Ag₃Au₂Ni₄ [C2/m, monoclinic] by r²SCAN → Ni-site bond length averaged over the 12 nearest neighbours 2.720 Å
Nb₂ZrN [P4/nmm, tetragonal] by PET-OMat-S (machine-learned potential) → E_form -0.86 eV atom⁻¹
RuVLiSi [F4̄3m, cubic] by LDA → cell volume per atom 12.0 Å³ per atom
Co₂Rh₃ [R3̄m, rhombohedral] by PBEsol → E_form 0.07 eV atom⁻¹